Formula & Space group & System & Functional & Remark & Result \\
\hline
WZnAl2(100) surface & No. 119 & film thickness 3.7 Å & SCAN+rVV10 & doubtful: it includes the strain energy of another functional's geometry & specific surface energy 2.5 J/m^2 \\
ScTe4(100) surface & No. 124 & film thickness 12.6 Å & PBEsol & - & ionization potential 5.1 eV \\
Cs4AuHCl2 & P2/m & Br substituting for Cl (site 1 of 2), 1 in 8 & SevenNet-l3i5+D3(BJ) (machine-learned potential) & - & substitution energy 0.2 eV \\
MnTe2S6 & No. 12 & two-dimensional crystal, 2-layer-thick film & r2SCAN+rVV10 & - & ionization potential 5.7 eV \\
Ti12NiAl3 & P4/mmm & neutral Al vacancy (site 2 of 2), 32-atom cell, from the pure elements & PBEsol & - & E_form 2.8 eV \\
TaW2Mo2 & R-3m & (0001) surface, 9.1 Å film & OFR2 & - & work function Φ 4.0 eV \\
Ni2Mn3O8 & No. 12 & Cu_Ni center, on 1 of 8 sublattice sites & r2SCAN & - & substitution energy 1.1 eV \\
RuCoNiAl & - & (100) film, about 7 Å thick, with Ti for the outermost Al & PBEsol & - & net spin moment 0.4 μB per atom \\
InAl4N4Sb & No. 82 & - & HSE06 & - & mean atomic volume 14 Å3/atom \\
CaAu2GaAl(100) surface & No. 129 & film thickness 8.6 Å & rev-vdW-DF2 & doubtful: it includes the strain energy of another functional's geometry & specific surface energy 1.0 J/m^2 \\
LaHS2 & P21/m & - & GAM & without LO-TO splitting & top zone-centre optical mode 2736 cm^-1 \\
La2Ti2SiO9 & No. 12 & Sn_Ti center (site 1 of 2), on 1 of 4 sublattice sites & HSE06 & - & substitution energy 5.4 eV \\
HfTaAl4 & No. 216 & neutral Vac_Hf center, 48-atom host supercell, chemical potentials taken from the elemental phases & PET-OMAD-S (machine-learned potential) & - & E_form 3.2 eV \\
AuCu2Zn(100) surface & No. 119 & film thickness 3.8 Å & optB88-vdW & - & work function Φ 4.9 eV \\
Mg2RhSi & No. 194 & - & MACE-MPA-0 (machine-learned potential) & - & single-crystal elastic constant C44 65.98 GPa; ν_H 0.245; longitudinal acoustic velocity (polycrystalline average) 6.363 km/s; transverse elastic wave velocity in the polycrystal 3.699 km/s; Θ_D (elastic) 476.2 K \\
Pd3Au5 & No. 65 & - & OFR2 & doubtful: it includes the strain energy of another functional's geometry & E_form -0.1 eV per atom \\
ordered Mg0.4Cd0.4Hg0.2Te(100) surface & No. 44 & film thickness 6.9 Å & r2SCAN & - & ionization potential 5.6 eV \\
Ga2V2O7(110) surface & No. 12 & film thickness 14.6 Å & r2SCAN+rVV10 & - & E_vac − E_CBM 4.6 eV \\
Mg2Tl & No. 157 & - & r2SCAN-L & - & N(E) within ~0.4 eV of E_F 0.365 states/eV per atom \\
In7FeSe8 & No. 8 & long dopant–dopant distance & rVV10 & doubtful: the moment doesn't fit the electron count, so bands are partly filled on this k-mesh & total magnetic moment per cell 7.772 μB; highest spin moment of any atom 3.134 μB \\
InGa6P2As5 & No. 44 & - & r2SCAN & - & a-axis length 4.000 Å; unit-cell edge length b 4.007 Å; unit-cell parameter c 39.78 Å \\
UBi2O6 & No. 164 & Pb_Bi center, on 1 of 8 sublattice sites & PBEsol & - & a-axis length 3.849 Å; unit-cell parameter c 9.645 Å; mean distance between the dopant and its 7 nearest neighbours 2.423 Å; change in cell volume per atom 0.065 % \\
MnCu2Ga & No. 123 & neutral Cu_Ga center, 32-atom host supercell & optPBE-vdW & - & N(E) within ~0.4 eV of E_F 0.516 states/eV per atom; spin polarization around the Fermi energy -4.91 %; total magnetic moment per cell 0.937 μB; highest spin moment of any atom 3.168 μB \\
MgIr2In(110) surface & No. 225 & film thickness 6.7 Å & PBEsol & - & work function Φ 4.7 eV \\